Calculated properties

Q: What does DFT-LDA give for CoCu5Pd3 (Imm2) (20 GPa)?
A: The magnetic moment is 0.21 μB/atom.

Q: What does DFT-LDA give for Sc2CoGa (P4/mmm)?
A: The magnetic moment is 0.00 μB/atom.

Q: What does r²SCAN+rVV10 give for FeBr4 (I-42m)?
A: The magnetic moment is 0.80 μB/atom.

Q: What does r²SCAN give for Fe3GeO4 (I-42m) (fixed Cu3GeO4 cell)?
A: The magnetic moment is 1.30 μB/atom.

Task: estimate the PBEsol+U result for La2MnAlO6 (R-3).
Answer: magnetic moment 0.40 μB/atom

Q: What does HSE give for VS2 (Pa-3) (spins tetrahedral)?
A: The magnetic moment is 0.00 μB/atom.

Task: estimate the HSE result for RbCrSe2 (R-3m) (fixed CsCrSe2 cell).
Answer: magnetic moment 0.75 μB/atom

Q: What does optB86b-vdW give for Co2Au5Si (Pbam)?
A: The magnetic moment is 0.22 μB/atom.

Q: What does HSE give for Co5Al7 (Amm2) ([100]–[010] shear strain: +1.5%) (remark: doubtful: the cells may be in different spin or electronic states, so their differences needn't come from the stated change)?
A: The magnetic moment is 0.49 μB/atom.

Task: estimate the GGA-PBEsol result for VPd3 (Pm-3m) (+4.5% uniaxial strain along [001], other dimensions held).
Answer: magnetic moment 0.32 μB/atom

Task: estimate the HSE result for Zn6MnO8 (Fm-3m).
Answer: magnetic moment 0.20 μB/atom

Q: What does r²SCAN give for rock-salt NiO (ferromagnetic (111) planes stacked antiferromagnetically)?
A: The magnetic moment is 0.00 μB/atom.

Task: estimate the GGA-PBEsol result for RuCo2GeSi2 (Amm2).
Answer: magnetic moment 0.22 μB/atom

Task: estimate the HSE result for SrCa5Ir2O12 (P1).
Answer: magnetic moment 0.20 μB/atom

Q: What does HSE give for Hf2TiIrO8 (C2/m) (-1.5% biaxial strain in the (001) plane)?
A: The magnetic moment is 0.08 μB/atom.

Q: What does GGA-PBEsol give for V3GeO8 (Immm)?
A: The magnetic moment is 0.25 μB/atom.